r²SCAN predicts that monoclinic Ni₃RuSi₄Ti₄ (space group Pm, no. 6) has an avg. NN distance at the Ru site (12 neighbors) of 2.665 Å.